First-principles data

crystal  system  method  remark  ΔQ relative to Ta self-diffusion (ΔEm − Eb, vacancy mechanism, Eb > 0 for attraction) [eV]
Pd substituted at the Ta position in non-crystalline TaN  sample mean, one value per site  RPBE on r²SCAN geometries  not checked against measurements; a learned potential made the glass; some hops differ from the host atom's; some hops end in hardly any well; only 2 sites gave a value; sites were chosen for an easy hop of the host's atom  -1.73
Mo substituted at the Ta position in non-crystalline Ni50Ta50  sample mean, one value per site  r2SCAN meta-GGA  this method missed its lab check; a learned potential made the glass; only 2 sites gave a value; sites were chosen for an easy hop of the host's atom  0.60